r2SCAN fit to orders predicts that Fe$_{3}$NaCs$_{2}$O$_{6}$ [C2] (transition: Néel) has a Curie-Weiss temperature by the fit to orders of -1994 K.
r2SCAN+rVV10 fit to orders gives ReBr$_{2}$Cl$_{2}$ [Fdd2] (transition: Néel) a Curie-Weiss temperature by the fit to orders of -258 K and a magnon bandwidth by the fit to orders of 21 meV.
r2SCAN+U fit to orders gives ScFeNa$_{2}$O$_{4}$ [R$\bar{3}$m] (transition: Curie) a Curie-Weiss temperature by the fit to orders of 48 K.
r2SCAN+U fit to orders predicts that Mn$_{2}$O$_{3}$ [Pca2$_{1}$] (transition: Néel) has a Curie-Weiss temperature by the fit to orders of 172 K. When Mn2O3 (phase not stated) is measured, the Curie-Weiss temperature is -176 K.
r2SCAN+U fit to orders gives low-temperature orthorhombic NiLa$_{2}$O$_{4}$ (transition: Néel) a Curie-Weiss temperature by the fit to orders of -507 K, a magnon bandwidth by the fit to orders of 114 meV and a magnon speed by the fit to orders of 48.2 km/s. Experiment gives NiLa2O4 (phase not stated) a Curie-Weiss temperature of -500 K (approximate, from high-temperature Curie-Weiss region above 200 K).
r2SCAN+rVV10 fit to orders gives CrSCl [Pmma] (transition: Néel) a Curie-Weiss temperature by the fit to orders of -509 K, a magnon bandwidth by the fit to orders of 141 meV and a magnon speed by the fit to orders of 38.0 km/s.
r2SCAN+U fit to orders predicts that MnBaO$_{2}$ [P2$_{1}$/c] (transition: Néel) has a Curie-Weiss temperature by the fit to orders of -689 K, a magnon bandwidth by the fit to orders of 65 meV and a magnon speed by the fit to orders of 21.0 km/s.
r2SCAN+U fit to orders predicts that CoF$_{3}$ [C2/c] (transition: Néel) has a Curie-Weiss temperature by the fit to orders of -563 K, a magnon bandwidth by the fit to orders of 69 meV and a magnon speed by the fit to orders of 22.7 km/s.
r2SCAN fit to orders gives Mn$_{3}$Na$_{2}$S$_{4}$ [I$\bar{4}$2m] (transition: Curie) a Curie-Weiss temperature by the fit to orders of -1774 K and a magnon bandwidth by the fit to orders of 250 meV.
r2SCAN+rVV10 fit to orders gives TcAg$_{2}$I$_{6}$ [R$\bar{3}$] (transition: Néel) a Curie-Weiss temperature by the fit to orders of -153 K.
r2SCAN+rVV10 fit to orders gives Fe$_{2}$Ca$_{3}$O$_{5}$Br$_{2}$ [I4/mmm] (transition: Néel) a Curie-Weiss temperature by the fit to orders of -1544 K.
r2SCAN+U fit to orders gives Ni2Mn3O8 [C2/m] (transition: Curie) a Curie-Weiss temperature by the fit to orders of -127 K, a magnon bandwidth by the fit to orders of 72 meV and a spin-wave stiffness by the fit to orders of 234 meV Å².
r2SCAN+U fit to orders gives K2FeVBr6 [P21/c] (transition: Curie) a Curie-Weiss temperature by the fit to orders of 28 K, a magnon bandwidth by the fit to orders of 9 meV and a spin-wave stiffness by the fit to orders of 20 meV Å².
r2SCAN+U fit to orders predicts that CoBiO$_{3}$ [Pbcm] (transition: Néel) has a Curie-Weiss temperature by the fit to orders of -629 K, a magnon bandwidth by the fit to orders of 84 meV and a magnon speed by the fit to orders of 31.1 km/s.
r2SCAN fit to orders predicts that Fe$_{2}$MgAg$_{2}$S$_{5}$ [Cm] (transition: Néel) has a Curie-Weiss temperature by the fit to orders of -1816 K, a magnon bandwidth by the fit to orders of 167 meV and a magnon speed by the fit to orders of 64.5 km/s.
r2SCAN+U fit to orders predicts that MnO [P63/mmc] (transition: Néel) has a Curie-Weiss temperature by the fit to orders of -572 K and a magnon bandwidth by the fit to orders of 38 meV. In the lab, MnO (fcc, Fm-3m) shows a Curie-Weiss temperature of -610 K.